Calculated properties

At the r2SCAN+rVV10//rev-vdW-DF2 level, Ir(CH2CHCHCH2)Cp adsorbed on Ir(211) precovered with 7.7 O per nm² (1.82 nm² cell) (remark: the same calculation in rev-vdW-DF2 missed its lab check on clean surfaces) shows a formation energy (against Ir(CH2CHCHCH2)Cp(g)) of -3.04 eV and a change in adsorption energy relative to the clean surface (positive = weaker binding) of 2.07 eV. At the LAK on r2SCAN geometries level, an O atom (bonded to 3 In; 3.11 Å from the defect) at an O vacancy holding two H (charge 0; as two H on metals; the missing O was bonded to 3 In and 1 Zn; nearest metals Zn at 1.9 Å, In at 2.1 Å, In at 2.2 Å, In at 2.8 Å and In at 3.0 Å) in amorphous indium zinc oxide with an atomic In:Zn ratio of 1:1 (remark: such values missed their lab check; a learned potential made the glass) shows a ¹⁷O C_Q of 5.16 MHz. At the r2SCAN+rVV10 on rev-vdW-DF2 geometries level, an ordered monolayer of the carboxylic acid C19H38O2 (R-COOH → RCOO* + ½ H2, R = octadecyl) on bare RuAl(110) surface (remark: not checked against measurements; r2SCAN+rVV10's magnetism here may be an artefact; a small difference, which magnifies errors) shows a ΔE per added molecule (3.19 → 3.99 molecules/nm², ΔE < 0 favorable) of -3.0 eV and a ΔE per added molecule (3.99 → 5.32 molecules/nm², ΔE < 0 favorable) of -3.2 eV. According to RPBE ΔSCF on r2SCAN+rVV10 geometries, a Si atom (bonded to 3 H, and to Co and Si of the surface) of intact adsorbed SiH3 on adsorbate-free (111) surface of CoSi2 with Si/Co/Si as its top three atomic layers (coverage 0.91 per nm²) (remark: its lab check passed, but had no case like this) has a Si 2p3/2 binding energy (referenced to the Fermi level, calibrated to one measured line) of 99.94 eV and a XPS chemical shift of Si 2p3/2 from the substrate component of 0.44 eV. At the PBE0-D3(BJ)/SMD//B3LYP-D4 level, the oxidation of the Si–Ge bond in the SiGe cluster model SiF3-Ge(GeH3)3 by HO2⁻ in water (3 further explicit waters, etchant at 1 mol/L, multistep oxidation) (remark: this method missed its lab check) shows a Gibbs free energy of association of the separated reactants into the reactant complex at 25 °C of 25.1 kJ mol⁻¹, a G(adduct intermediate) − G(separated reactants) at 25 °C of -48.2 kJ mol⁻¹, a ΔG(isolated reactants → TS2) at 25 °C (Ge-O formation, Si-Ge and O-O cleavage and H transfer in TS2) of -29.7 kJ mol⁻¹ and a Gibbs free energy change from the separated reactants to the product complex at 25 °C of -481.4 kJ mol⁻¹. According to r2SCAN+rVV10, the band of the antisymmetric Si-O stretch of O bonded to two Si (one mode per cell) at the reacting site after the step O-H* + SiMe3(NMe2) → O-SiMe3* + HNMe2 on α-quartz SiO2(10-10), vicinal silanol density 7.6 nm⁻² (1.3 nm² cell) (remark: such values missed their lab check in r2SCAN+rVV10; the product may have lower forms) has a harmonic frequency of 1016 1/cm and a harmonic freq. (deuterated, H → D) of 1019 1/cm. At the r2SCAN+rVV10 level, a Pca2_1 HfO2 (101) slab in vacuum (8 cation layers) (polar axis c, with 3 HCl taken up on each face per 36 Å² cell) (remark: not checked against measurements; it may have no barrier to the lower form; only metastable) shows a mean bond length of OH bound to 2 cations (inside the film) of 2.18 Å and a mean Bader charge of OH bound to 2 cations (inside the film) of -0.73 e. At the PBEsol on HSE06 geometries level, Y substituting for Al complexed with Zn substituting for Al in sapphire (Al2O3) (charge 0, spin 1/2, about C1 symmetry, nucleus: Al with 6 O at 1.82 to 1.98 Å, 1.98 Å from the atom with the most spin) shows a ²⁷Al quadrupolar coupling constant of -3.60 MHz and a N↑ − N↓ in the atom's Voronoi cell of -0.005 electrons.